Calculations on a shorted capacitor of wurtzite Al0.67Sc0.33N (0001) between Pt(111) electrodes (8 cation planes thick, ordered alloy with zigzag chains of the rarer cation, fcc Pt strained to fit the film, single domain, with 1/3 O added for each outermost cation at its top interface, polarized toward the top interface, planes counted from the interface that the polarization points away from) with r2SCAN+rVV10 (remark: not checked against measurements; an interface reacted) yield an out-of-plane polar cation-anion offset in cation plane 1 of 0.41 Å, an out-of-plane polar cation-anion offset in cation plane 2 of 0.48 Å, an out-of-plane polar cation-anion offset in cation plane 3 of 0.48 Å, an out-of-plane polar cation-anion offset in cation plane 4 of 0.48 Å, an out-of-plane polar cation-anion offset in cation plane 5 of 0.48 Å and an out-of-plane polar cation-anion offset in cation plane 6 of 0.47 Å. With r2SCAN+rVV10, we obtain for polar orthorhombic (Pca21) ZrO2 with Al on 6.25% of the cation sites and W on 3.12% of the cation sites (zero stress, single Zr29Al2WO64 SQS, homogeneous polarization switching via the tetragonal phase) (remark: the tetragonal structure is distorted) a mean travel of the anions relative to the cations of 0.475 Å and an effective charge of an anion over its travel of -1.95 e. With ωB97M-V without VV10//ωB97X-D3(BJ), we obtain for gaseous La(OAc)3 (name: tris(acetato)lanthanum) a dipole moment of 0.12 D. Calculations on the gas-phase dissociative ionization e⁻ + La(NH2)(NEtMe)2 → La(NEtMe)2⁺ (rearranged) + NH2 + 2 e⁻ with ωB97M-V//ωB97X-D3(BJ) (remark: not checked against measurements) yield a thermochemical threshold energy at 0 K of 8.47 eV. With PBE0-D3(BJ)//ωB97X-D3(BJ), we obtain for the reactant complex of the gas-phase oxidative addition Ir(C2H4)Cp + HBr → IrH(C2H4)CpBr (2S+1 = 1) (remark: not checked against measurements) an enthalpy at 298 K relative to the separated reactants of -63.1 kJ/mol. With binary-encounter-Bethe (BEB) theory on G0W0 levels//ωB97X-D3(BJ), we obtain for gaseous Ta(OH)3 (name: trihydroxotantalum) (remark: not checked against measurements) a total electron-impact ionization cross section at 50 eV of 11.9 Å², a total electron-impact ionization cross section at 70 eV of 12.5 Å², a total electron-impact ionization cross section at 100 eV of 12.2 Å², a total electron-impact ionization cross section at 200 eV of 9.88 Å², a total electron-impact ionization cross section at 500 eV of 5.95 Å² and a total electron-impact ionization cross section at 1000 eV of 3.65 Å². Calculations on antimony at a substitutional site in carbon (C) [Fd-3m] (charge 0, spin 1/2, about C3v symmetry, nucleus: C with 4 C at 1.54 Å, 4.65 Å from the atom with the most spin, mean of 3 alike) with DFT-HSE06 (remark: the cell is far too small for this state) yield a principal ¹³C hyperfine value (smallest in size) of 35.5 MHz, a principal ¹³C hyperfine value (middle in size) of 35.6 MHz, a principal ¹³C hyperfine value (largest in size) of 36.1 MHz and a core-polarization part of the isotropic ¹³C hyperfine coupling of 1.01 MHz. Calculations on Fd-3m Ge_(1−x)Pb_x with x = 0.781% (3.4×10²⁰ substitutional Pb atoms per cm³) (neutral dopants in a periodic supercell, undoped r2SCAN lattice parameters, without SOC, CBM taken at L) with HSE06 on r2SCAN geometries (remark: this method missed its lab check; other states lie between the host-like edges; the band edge that is followed isn't the host's outermost in this method) yield a calculated change in the band gap on doping (between the host-like band edges) of -0.021 eV. With ωB97M-V/SMD//B3LYP-D4, we obtain for HF/H3O⁺-mediated cleavage of the Hf–N bond in aqueous solution (oxidised hafnium nitride surface modelled as a Hf(OH)3-NHHf(OH)3 cluster) (extra explicit H2O: 3, etchant: 1 mol/L, preassociated, pathway: metal binds incoming ligand first) (remark: this method missed its lab check; includes the metal's uptake of water; the metal may hold too few waters; forms with a further bridge, which can be much lower, were left out) a Gibbs energy of the reactant complex relative to the separated reactants (25 °C) of -230.7 kJ/mol, a Gibbs energy of the first transition state relative to the separated reactants (Hf-F forms, 25 °C) of -198.5 kJ/mol, a Gibbs energy of the second transition state relative to the separated reactants (Hf-N breaks and H transfer, 25 °C) of -213.4 kJ/mol and a Gibbs energy of the product complex relative to the separated reactants (25 °C) of -343.3 kJ/mol. With PBEsol ΔSCF on r2SCAN geometries, we obtain for a W atom (bonded to 10 W at 2.65 to 3.15 Å and 1 Hf at 3.15 Å; 3.8 Å from the defect's centre; in the electrode's outer plane) at N on O's site (1.5 Å outside the electrode's outer plane) in a stack of monoclinic HfO2(010) between W(110) electrodes (remark: atoms' shifts narrowly missed their lab check; one small model of the interface; atoms move off their sites) a core-level W 4f binding-energy shift (relative to the same atom without the defect) of -0.46 eV, an initial-state part of the W 4f shift (relative to the same atom without the defect) of -0.46 eV and a final-state (screening) part of the W 4f shift (relative to the same atom without the defect) of 0.00 eV. With a collision-limit estimate on r2SCAN-D4//PBE0-D3(BJ), we obtain for the gas-phase reaction Hf(OH)(OMe)3 → Hf(OMe)3 + OH (remark: not checked against measurements) a log10 of an upper bound on the high-pressure rate constant in s⁻¹ (200 °C) of -39.8, a log10 of an upper bound on the high-pressure rate constant in s⁻¹ (300 °C) of -29.8 and a log10 of an upper bound on the high-pressure rate constant in s⁻¹ (400 °C) of -22.7. With RPBE, we obtain for Co diffusion along the fcc Cu Σ3[1-10](111) STGB (remark: the same calculation in r2SCAN missed its lab check) a segregation energy from its most stable site in bulk Cu (negative if bound) of 0.00 eV. Calculations on O on C's site next to Ti on Si's site in 4H-SiC [P63mc] (4H polytype, charge 0, on the C site with 4 Si at 1.88 to 1.90 Å and the Si site with 4 C at 1.88 to 1.89 Å, atom: Ti with 3 C at 2.00 to 2.24 Å and 1 O at 2.10 Å, part of the defect) with r2SCAN ΔSCF (remark: such values missed their lab check, which had only other elements; the ground state's spin is unsure) yield a core-level Ti 2p binding-energy shift (relative to Ti on Si's site at charge 0) of -0.44 eV, an initial-state part of the Ti 2p shift (relative to Ti on Si's site at charge 0) of 0.02 eV and a final-state (screening) part of the Ti 2p shift (relative to Ti on Si's site at charge 0) of -0.46 eV. Calculations on Ru substituting for Cu at the (211) twin boundary in θ-CuAl2 (substituting for Cu 3.1 Å from the boundary plane, one solute atom per 0.74 nm²) with DFT-r2SCAN (remark: not checked against measurements) yield a segregation energy from a substitutional site in bulk CuAl2 (negative if bound) of -0.36 eV. Calculations on an O atom (bonded to 1 In and 2 Ga at 1.84 to 2.19 Å) in amorphous In-Ga-Zn oxide (In:Ga:Zn = 1:4:1) (defect-free, quenched sample 4) with r2SCAN with semicore states (remark: such values missed their lab check; a learned potential made the glass) yield a quadrupole coupling C_Q of ¹⁷O of 4.82 MHz. Calculations on *AlH3 + *NiCl2 → *AlH3Cl + *NiCl on Al-terminated NiAl(100) with optB88-vdW//rev-vdW-DF2 (remark: this method puts whole depositions too far uphill) yield a reaction energy (each species adsorbed separately) of -0.03 eV.